Calculated properties

At the DFT (LDA) level, the (110) surface of USb (space group Pm-3m) (7.8 Å film) shows a density of electronic states g(E) within roughly 0.2 eV on either side of the Fermi level of 3.504 states/eV per atom, a spin polarization ratio near the Fermi energy of 79.67 % and a highest spin moment of any atom of 2.378 μ_B.

According to vdW-DF3-opt1, the AgLaNiSi2 (100) surface (space group P4/nmm) (4.2 Å slab) has a work function of 3.24 eV.

According to DFT-PBEsol, the C3Hf4N (110) surface (space group P4/mmm) (6.9 Å slab) has a γ_surf of 1.90 J m⁻².

According to DFT-PBEsol, the C2Nb2TaV (11-20) surface (space group P3m1) (4.6 Å slab) has a γ_surf of 3.36 J m⁻².

According to DFT-PBEsol, a (110) film of GaO (about 9 Å thick, with Al for the outermost Ga) has an average nearest-neighbor distance of 1.803 Å, a vertical distance between the top and bottom atoms of 7.422 Å and a separation between a replacement atom and the closest atom in the rest of the thin film of 1.713 Å.

According to DFT-r2SCAN, Ni_{i}× in Bi2NiTi6 (space group P31m) (supercell of 27 atoms) has a density of electronic states g(E) within roughly 0.4 eV on either side of the Fermi level of 0.830 states/eV per atom.

According to DFT-r2SCAN, Ni_{Cu} in AuCu2InSn4 (space group P-3m1) (1 out of 8) has an a of 4.341 Å, a cell parameter along the c axis of 10.72 Å, an avg. dopant–NN distance (8 neighbors) of 2.680 Å and a ΔV_atom/V_atom of -0.768 %.

According to GW (G₀W₀@r2SCAN), Pb_{Zn} in kesterite copper zinc germanium sulfide (space group I-4) (1 out of 5) (remark: doubtful: the step to a band edge, which was taken from another method's bands, may not hold here) has a theoretical largest spacing between adjacent energy levels near the Fermi level of 1.399 eV and a theoretical HOMO-LUMO energy gap ΔEHL of 1.399 eV. When undoped Cu2ZnGeS4 (kesterite, I-4) is measured, the band gap is 1.85 eV (direct).

At the DD-r2SCANH level, BiCu2InSe4 (space group I-42m) shows a theoretical largest spacing between adjacent energy levels near the Fermi level of 1.395 eV and a theoretical HOMO-LUMO energy gap ΔEHL of 1.395 eV.

At the WC level, S_{Te} in IPdTe (space group P42/mmc) (1 out of 8) (remark: doubtful: it includes the strain energy of another functional's geometry) shows a substitutional energy of 0.17 eV.

According to HSE12s, In_{Mg} in HfMg2Pd9 (space group P4/mmm) (1 out of 4) has a density of electronic states g(E) within roughly 0.4 eV on either side of the Fermi level of 0.437 states/eV per atom.

According to DFT-PBEsol, In4Rh3 (space group R-3m) has a density of electronic states g(E) within roughly 0.4 eV on either side of the Fermi level of 0.475 states/eV per atom.